According to PBEsol ΔSCF on r²SCAN geometries, the chlorine–boron complex (Cl_C–B_Si) in 4H-silicon carbide (space group P6₃mc) (4H polytype, charge 0, on the C site with 4 Si at 1.88 to 1.90 Å and the Si site with 4 C at 1.88 to 1.89 Å, atom: Si with 3 C at 1.85 Å and 3 Si at 2.48 to 2.49 Å, 2.6 Å from the defect) (remark: such values missed their lab check; the frozen core may make Si's shifts 10 to 20% too large) has a silicon 2p core-electron binding energy minus its value at the same site in the defect-free lattice of -1.02 eV and a Si 2p core-level binding energy shift relative to the average over Si sites in the perfect crystal of -1.04 eV.

According to HSE06 ΔSCF, a Si atom (bonded to 1 O at 1.65 Å, 2 N at 1.75 to 1.80 Å and 1 Si at 2.48 Å; 1.4 Å from the defect's centre; 3.8 Å into the amorphous Si4O5N2 from the interface) at an O vacancy (charge 0; 4.2 Å into the amorphous Si4O5N2 from the interface) in a stack of Si₄O₅N₂-covered Si(001) (remark: atoms' shifts narrowly missed their lab check; one small model of the interface; the frozen core made Si's shifts 12% too large in test molecules) has a Si 2p binding energy shift with respect to the same atom without the defect of -0.37 eV.

According to PBEsol ΔSCF on HSE06 geometries, a Si atom (bonded to 4 O at 1.59 to 1.65 Å; 1.7 Å from the defect's centre; 0.3 Å into the amorphous SiO2 from the interface) at an O vacancy (charge +2; 1.9 Å into the amorphous SiO2 from the interface) in a stack of Hf₀.₅Zr₀.₅O₂ (orthorhombic, (100) orientation) on SiO₂ (amorphous) (remark: atoms' shifts narrowly missed their lab check; one small model of the interface; the alloy is an ordered stand-in; includes a wider rearrangement of the stack; atoms move off their sites; the defect has rebonded away from its first site; the frozen core made Si's shifts 12% too large in test molecules) has a Si 2p binding energy shift relative to the average inside the defect-free amorphous SiO₂ of -0.53 eV, a silicon 2p chemical shift excluding final-state screening, referred to the average photoemission line inside the amorphous SiO₂ film without the defect of 0.05 eV and a ΔBE(Si 2p), final-state component, w.r.t. avg. BE inside defect-free a-SiO₂ of -0.58 eV.

According to HSE06 ΔSCF, a Si atom (bonded to 1 H at 1.61 Å and 3 Si at 2.33 to 2.38 Å; bonded to the added H; 2.2 Å into the Si from the interface) at B on Si's site with added H (charge 0; 3.5 Å into the Si from the interface) in a stack of SiO₂-covered Si(001) (remark: atoms' shifts narrowly missed their lab check; one small model of the interface; the frozen core made Si's shifts 12% too large in test molecules) has a Si 2p XPS chemical shift from the mean binding energy inside the defect-free silicon of 0.74 eV.

According to PBEsol ΔSCF on HSE06 geometries, a Si atom (bonded to 1 H at 1.80 Å and 4 C at 1.89 to 1.93 Å; bonded to the added H; 5.3 Å into the 4H-SiC from the interface) at interstitial H (charge -1; 6.8 Å into the 4H-SiC from the interface) in a stack of N-incorporated SiO₂ on 4H-SiC(112̄0) (remark: atoms' shifts narrowly missed their lab check; one small model of the interface; the frozen core made Si's shifts 12% too large in test molecules) has a Si 2p BE shift (reference: mean peak position inside defect-free 4H-SiC) of -0.62 eV, a Si 2p ΔBE (initial-state part, ref. mean BE inside 4H-SiC without the defect) of -0.58 eV and a screening contribution to the Si 2p binding-energy shift, referenced to the average peak position inside the 4H-SiC without the defect of -0.04 eV.

According to r²SCAN ΔSCF on HSE06 geometries, a Si atom (bonded to 4 O at 1.60 to 1.68 Å; 3.9 Å from the defect's centre; 2.6 Å into the amorphous SiO2 from the SiO2/Hf0.5Zr0.5O2 interface nearest the channel's lower face) at interstitial H (charge +1; 2.8 Å into the amorphous SiO2 from the SiO2/Hf0.5Zr0.5O2 interface nearest the channel's lower face) in a stack of Hf₀.₅Zr₀.₅O₂/SiO₂/Si(001) (remark: atoms' shifts narrowly missed their lab check; one small model of the interface; the frozen core made Si's shifts 12% too large in test molecules; includes this model's interface dipole) has a Si 2p XPS chemical shift from the mean binding energy inside the defect-free silicon of 4.95 eV.

At the r²SCAN ΔSCF level, the silicon–germanium complex (Si_Y–Ge_Y) in cubic yttrium oxide (space group Ia3̄) (charge 0, on the Y site with 6 O at 2.25 to 2.33 Å and the Y site with 6 O at 2.28 Å, atom: Si with 4 O at 1.65 to 1.69 Å, part of the defect) (remark: such values missed their lab check; the frozen core may make Si's shifts 10 to 20% too large) shows a Si 2p XPS chemical shift vs. Si on the Y site (q = +1) of -0.45 eV, an initial-state Si 2p binding-energy shift with respect to the Si_Y defect with charge +1 of -0.46 eV and a final-state relaxation contribution to the Si 2p BE shift (reference: Si on the Y sublattice at charge +1) of 0.01 eV.

According to HSE06 ΔSCF, a Si atom (bonded to 4 O at 1.58 to 1.72 Å; 4.2 Å from the defect's centre; 0.9 Å into the amorphous SiO2 from the interface) at interstitial H (charge +1; 0.9 Å into the amorphous SiO2 from the interface) in a stack of a-HfO₂-coated a-SiO₂ (remark: atoms' shifts narrowly missed their lab check; one small model of the interface; the frozen core made Si's shifts 12% too large in test molecules) has a Si 2p binding energy shift relative to the average inside the defect-free amorphous SiO₂ of -0.06 eV.